Sr2Hf2SiCl5 (Immm, No. 71), +0.5% biaxial strain parallel to (010) | MACE-MPA-0 (machine-learned potential) | energy difference ΔE with respect to the unstrained lattice: 0.297 meV per atom | direction-averaged in-plane stress σip (positive for tension): 0.387 GPa
LaLi2In (Fm-3m, No. 225) | RPBE+D3 | cell volume per atom: 23.0 Å³/atom